Calculated properties

LiC (P-6m2) by PBEsol+D3(BJ) (remark: doubtful: it includes the strain energy of another functional's geometry) => relative total energy (Immm phase taken as zero) 1422 meV per atom